Simulation summary

Within PBE0-D3(BJ)/SMD//B3LYP-D4 with no outer waters and a literature proton hydration energy, the reaction [Au(C5H7O2)(H2O)](aq) ⇌ [Au(C5H7O2)(OH)]⁻(aq) + H⁺(aq) (ligand, in any protonation state: acetylacetonate) (remark: the same calculation in ωB97M-V/SMD missed its lab check; the method's mean absolute error on like measurements is 4.1 log units) is found to have an acid dissociation constant (pKa) at 25 °C of 8.8.
Within ωB97M-V/C-PCM//B3LYP-D4, the Si(OH)3-C2H5 cluster (modelling a low-k film, as deposited or after a plasma) undergoing H3O⁺-assisted hydrolysis of its Si-C bond in water (3 extra explicit H2O, [etchant] = 1 M, dissociative mechanism) (remark: this method missed its lab check; no saddle was found, so a constrained structure stands in for it; probably too high, as the hydronium must stay beside the bond) is found to have a G_rel(TS2) at 25 °C (Si–O bond making, isolated reactants = 0) of 136.6 kJ mol⁻¹.
Ni_Al in AlN (charge -2, spin 1/2, about Cs symmetry, nucleus: N with 3 Al at 1.82 Å and 1 Ni at 2.06 Å, 2.06 Å from the atom with the most spin) was studied in DD-PBE0 on HSE06 geometries, where its isotropic part of the nitrogen-14 hyperfine tensor equals 4.90 MHz, its axial part b of the ¹⁴N hyperfine interaction (A∥ = a_iso + 2b) equals 1.15 MHz, its quadrupolar coupling constant C_Q for nitrogen-14 equals 0.40 MHz and its Voronoi atomic spin population ρ equals 0.009 electrons.
Within r2SCAN, Ge4La3Rh4 (Immm) (r2SCAN-relaxed structure, a < b < c) is found to have an areal ballistic conductance for transport normal to the (111) plane of 0.365 ×10¹⁵ S/m².